Calculated properties

LAK ΔSCF on r²SCAN geometries run on amorphous indium zinc oxide with an atomic In:Zn ratio of 1:1, In atom (neighbours O at 2.01, 2.07, 2.10, 2.24 and 2.35 Å; nearest metal Zn at 2.99 Å), quenched sample no. 2, free of defects (remark: not checked against measurements; a learned potential made the glass) finished: core-level In 3d binding-energy shift (relative to its element's mean in the defect-free film) = 0.04 eV